Simulation summary

Interstitial Cu diffusion in trigonal vanadium nitride V2N in P-31m, #162 was studied in DFT-r2SCAN, where its Bader charge of Cu (in the lowest state) equals -1.11 e, its magnetic moment of Cu (in the lowest state) equals 0.0 μB, its relaxation volume (in the lowest state) equals 15.3 Å³ and its shortest Cu-V distance (in the lowest state) equals 2.16 Å.
The etch step CHF3(g) → CHF2 (on 1 Cu) + F (on 3 Cu) (CHF3 breaking its C-F bond) on clean Cu(111) slab (0.88 nm² supercell) was studied in RPBE//r2SCAN+rVV10 (remark: not checked against measurements), where its activation barrier (from the adsorbed state) equals 1.95 eV, its transition-state energy (relative to the separated reactants) equals 2.10 eV, its reverse barrier equals 0.85 eV and its overall barrier (largest rise from any state to a later one) equals 2.10 eV.
The reaction O-H* + SiMe3(NMe2) → O-SiMe3* + HNMe2 (first ligand exchange) on hydroxylated α-Al2O3(1-102), with 4.1 terminal OH and 4.1 bridging OH per nm² (1.22 nm² cell) was studied in RPBE//r2SCAN+rVV10 (remark: not checked against measurements), where its reaction energy (from the separated reactants to the separated products, at the best site found) equals -0.48 eV.
A surface O atom (bonded to 4 Mg, and to Zr of the adsorbate; 0.6 Å above the adsorbate-free surface's top heavy atom) beside intact adsorbed ZrCp(NMe2)3 on bare MgO(100) (coverage 0.71 per nm²) was studied in r2SCAN ΔSCF on r2SCAN+rVV10 geometries (remark: its lab check passed, but had no case like this; a bond of the surface opens), where its core-level O 1s binding energy (from the vacuum level of the adsorbate-free surface, calibrated to one measured line) equals 533.94 eV, its core-level O 1s binding-energy shift (relative to the substrate's own line) equals 0.07 eV, its initial-state part of the O 1s shift (relative to the substrate's own line) equals 0.78 eV and its final-state (screening) part of the O 1s shift (relative to the substrate's own line) equals -0.71 eV.
A substitutional Ge atom in cubic W in Im-3m, #229 was studied in PBEsol + defect scattering theory (remark: spin-orbit coupling would change it), where its residual resistivity in the dilute limit equals 7.99 μΩ cm per at.%.
an isolated gold adatom on a two-layer pseudomorphic gold film on the (0001) surface of ruthenium was studied in r2SCAN+rVV10 (remark: the adatom is metastable, as it's lower once it enters or rearranges the surface; the added element's arrangement is assumed), where its distance to the nearest Au atom (at its lowest site) equals 2.72 Å, its height above the clean surface's outermost atom (at its lowest site) equals 2.09 Å, its Bader charge (at its lowest site) equals -0.02 e and its magnitude of its Hirshfeld spin moment (at its lowest site) equals 0.00 μB.
Ru on Mo's site in 2H-MoTe2 in P63/mmc was studied in DFT-HSE06, where its emission width at 300 K (electron capture at charge +1) equals 0.18 eV.
the ring species cyclo[CH2CH2CH2CH2CH2CH2CH2CH] adsorbed on Si-terminated IrSi(011), axes ordered b < a < c was studied in rev-vdW-DF2, where its net Bader charge on the adsorbate equals -0.58 e, its work function change on adsorption (one adsorbate per 1.57 nm²) equals -0.33 eV and its highest harmonic wavenumber of the adsorbate equals 2965 cm-1.
Within ωB97M-V//ωB97X-D3(BJ), gaseous Hf(NEt2) (name: (diethylamido)hafnium) (remark: not checked against measurements) is found to have a vertical ionization energy of 5.91 eV and an adiabatic ionization energy of 5.75 eV.
Within r2SCAN on HSE06 geometries, Sc on In's site in bixbyite In2O3 in Ia-3 (charge +1, spin 1/2, on the In site with 6 O at a mean 2.19 Å, about C1 symmetry, nucleus: In with 6 O at 2.14 to 2.35 Å, 2.35 Å from the atom with the most spin, mean of 2 alike) is found to have a quadrupole coupling eQVzz/h of ¹¹⁵In of 165 MHz and a net spin on the atom (in its Voronoi cell) of -0.002 electrons.
CHNH on a ScSi(010) surface terminated by both Sc and Si atoms (indexed with c < a < b) was studied in rev-vdW-DF2, where its net Bader charge on the adsorbate equals -1.80 e, its work function change on adsorption (one adsorbate per 1.16 nm²) equals -0.10 eV and its highest harmonic wavenumber of the adsorbate equals 3376 cm-1.
Within BEEF-vdW on rescaled rev-vdW-DF2 geometries, the NiSi(111) slab with one Cl atom substituted at the Ni site 0.5 Å below its Ni/Si-terminated surface (unit cell with b < a < c, Cl leaves the site during geometry optimization) (remark: the same calculation in rev-vdW-DF2 missed its lab check on pure metals; metastable, as the impurity lies lower away from the site; reference state: metastable, as a structure with a displaced host atom lies over 1 eV lower) is found to have a segregation energy (from the like site 4.0 Å deep, negative if this site is favored) of -4.51 eV.
the surface reaction HI_ads + O_ads → OH_ads + I_ads on Mo(110) was studied in rev-vdW-DF2 (remark: this method missed its lab check), where its activation barrier from the separately adsorbed reactants equals 0.10 eV.
Within DFT-HSE06, an As-for-N substitution in aluminum nitride AlN (charge +3, spin 1/2, about C1 symmetry, nucleus: N with 4 Al at 1.83 to 1.92 Å, 3.19 Å from the atom with the most spin, mean of 2 alike) is found to have an isotropic ¹⁴N hyperfine coupling a of 9.10 MHz, an axial ¹⁴N hyperfine coupling b (A∥ = a + 2b) of 4.21 MHz, a quadrupole coupling eQVzz/h of ¹⁴N of 0.35 MHz, a field-gradient asymmetry η of 0.55, a net spin on the atom (in its Voronoi cell) of 0.079 electrons and a net s spin on the atom (in its PAW sphere) of 0.004 electrons.
the gas-phase reaction SiCl3(hfac) → SiCl3 + hfac (hfac: hexafluoroacetylacetonato) was studied in ωB97M(2)//PBE0-D3(BJ) (remark: not checked against measurements), where its bond dissociation enthalpy at 298 K equals 417.2 kJ/mol.
La,F-codoped polar orthorhombic ZrO2 (Pca2₁) with La on 3.12% of cation sites and F on 1.56% of anion sites (unstressed, one Zr31LaO63F special quasi-random structure, single-domain, long axis labelled 1, positive 3 along the polarization relative to the fluorite parent phase) was studied in DFT-PBEsol (remark: not checked against measurements), where its elastic constant C11 equals 348 GPa, its elastic constant C22 equals 367 GPa, its elastic constant C33 equals 353 GPa, its elastic constant C23 equals 126 GPa, its elastic constant C13 equals 109 GPa and its elastic constant C12 equals 142 GPa.
Rh in Fm-3m (under a constant hydrostatic pressure of 4 GPa, in tension along [100], other stresses relaxed, stress and strain counted from the hydrostatic state) was studied in DFT-r2SCAN (remark: run without spin, though a magnetic state lies lower at the highest stress), where its stiffness of the softest long-wavelength acoustic wave (at 10% tensile strain) equals 81.3 GPa.
Within B3LYP-D4/C-PCM with no outer waters, the aqueous species RuF3(H2O)3⁻ (singlet with an octahedral ligand arrangement) is found to have a shortest bond length from Ru to F of 2.085 Å, a longest bond length from Ru to F of 2.093 Å, a shortest bond length from Ru to water of 2.175 Å and a longest bond length from Ru to water of 2.184 Å.
Within DFT-r2SCAN, a Ga atom (bonded to 4 O; 2.92 Å from the defect) at interstitial H (charge -1; as H on metal; nearest metals Ga at 1.5 Å, Zn at 2.3 Å, Ga at 2.5 Å, Ga at 2.9 Å and Zn at 3.0 Å) in InGaZnO4 in the amorphous state (remark: not checked against measurements; a learned potential made the glass; the structure isn't a minimum in HSE06; usually not the lowest form at this charge; without the cell's charged background, about 0.2 eV higher per unit of positive charge; with the core hole its sign may differ) is found to have an initial-state Ga 1s binding-energy shift (relative to its element's mean in the defect-free film) of -0.05 eV and an initial-state Ga 1s binding-energy shift (relative to the same atom without the defect) of 0.09 eV.
C6H13NO4(aq) (singlet, protonated at alcohol O ×2 and amine N; ligand, in any protonation state: bicinate) was studied in B3LYP-D4/C-PCM with 12 explicit outer waters, where its mean number of hydrogen bonds donated to the outer waters equals 1.3 and its mean number of hydrogen bonds accepted from the outer waters equals 5.7.
gaseous AlMePh (name: methyl(phenyl)aluminium) was studied in r2SCAN-D4//ωB97X-D3(BJ) (remark: not checked against measurements), where its vertical ionization energy equals 7.00 eV, its adiabatic ionization energy equals 6.17 eV, its vertical electron affinity equals 0.61 eV, its adiabatic electron affinity equals 0.95 eV and its anion vertical detachment energy equals 1.24 eV.
Within DFT-PBEsol, h-BN-like GaN with 29.2% Sc substitution on the cation sublattice, layers constrained to be planar (zero pressure, one Ga34Sc14N48 SQS) (remark: not checked against measurements) is found to have an energy relative to the wurtzite phase of 215.6 meV per formula unit.
Within r2SCAN+rVV10, cobalt-doped o-Hf0.5Zr0.5O2 (Pbcn), dopant content 3.12% of cation sites, compensating oxygen-vacancy content 1.56% of oxygen sites (zero pressure, one Zr16Hf15CoO63 SQS) (remark: not checked against measurements) is found to have an energy relative to the polar Pca21 phase of 118.4 meV per formula unit.
Within PBEsol on rescaled r2SCAN geometries (VASP), interstitial helium at an intrinsic stacking fault on the (111) plane of cubic gallium phosphide GaP in F-43m, #216 (charge state 0) (remark: not checked against measurements) is found to have a segregation energy (on the lowest site in the fault, negative if bound) of -0.206 eV.
Within RPBE, diffusion of the Al self-interstitial along the Σ5 (210)[001] symmetric tilt grain boundary in CsCl-type NiAl (remark: not checked against measurements; a path might leave an antisite behind; may depend on the cell's width; the defect's lowest form includes an antisite, and might come apart) is found to have a migration barrier in the easiest direction minus the bulk's of 0.54 eV and a migration barrier in the easiest direction minus the bulk's, plus the segregation energy of -3.02 eV.
the aqueous conversion of [Cr(C2H7NO)(H2O)5]³⁺ (octahedral, quartet, ligand bound by 1 alcohol O, protonated at amine N) to [Cr(C2H7NO)(H2O)4]³⁺ (octahedral, quartet, ligand bound by 1 alcohol OH and 1 amine N, protonated at coordinated alcohol O) (balanced by liquid water; ligand, in any protonation state: ethanolamine) was studied in PBE0-D3(BJ)/SMD//B3LYP-D4 with no outer waters (remark: not checked against measurements), where its standard Gibbs energy change at 25 °C equals 1.9 kJ/mol.
Within DFT-r2SCAN, wurtzite AlN with Mg on 8.33% of the cation sites and Ti on 8.33% of the cation sites ((0001) film at +2% biaxial strain, one quasi-random Al40Mg4Ti4N48 cell) (remark: the same calculation in r2SCAN+rVV10 missed its lab check) is found to have an electromechanical coupling kt² of 16.7 %.
an isolated Y⁰–Pd⁰ atom pair (most stable electronic state found, E = 0 for the dissociated atoms) was studied in scalar-relativistic Hartree-Fock (remark: not checked against measurements), where its interaction energy (2.2 Å apart) equals -0.363 eV.
hexagonal zirconium beryllium silicide ZrBeSi in P63/mmc, #194 (r2SCAN-relaxed structure) was studied in r2SCAN + Boltzmann transport with a constant mean free path (remark: this method missed its lab check; the bands' parts of the mean Hall coefficient nearly cancel, so unequal scattering could change even its sign), where its ordinary weak-field Hall coefficient at 295 K (negative if electron-like) (field along a) equals -3.10 ×10⁻¹⁰ m³/C, its ordinary weak-field Hall coefficient at 295 K (negative if electron-like) (field along c) equals -21.0 ×10⁻¹⁰ m³/C and its ordinary weak-field Hall coefficient at 295 K (negative if electron-like) (averaged over directions) equals -9.05 ×10⁻¹⁰ m³/C.
the gas-phase ion-pair formation e⁻ + Ta(NtBu)(NEtMe)2 → Ta(NtBu)(NEtMe)⁻ + NEtMe⁺ (rearranged) + e⁻ was studied in r2SCAN-D4//ωB97X-D3(BJ) (remark: not checked against measurements), where its thermochemical threshold energy at 0 K equals 8.64 eV.
Within LAK + defect scattering theory, interstitial Al in tetragonal Al-Nb compound Al3Nb in I4/mmm, #139 (Strukturbericht D0_22) (remark: not checked against measurements; only the initial slope, as a whole at.% may add far less; may not be converged with the cell's size; a host atom left its site as it relaxed) is found to have a residual resistivity in the dilute limit (averaged over directions) of 101 μΩ cm per at.%.
Within DFT-PBEsol, an interstitial F atom in zircon (O4SiZr) (lowest-energy structure on the migration pathway) (remark: a rival form or path lies close; not checked against measurements) is found to have a lowest principal value of the elastic dipole (positive if it expands the crystal) (charge -1, Fermi level at the valence band top) of 1.1 eV, a middle principal value of the elastic dipole (positive if it expands the crystal) (charge -1, Fermi level at the valence band top) of 5.0 eV and a highest principal value of the elastic dipole (positive if it expands the crystal) (charge -1, Fermi level at the valence band top) of 5.6 eV.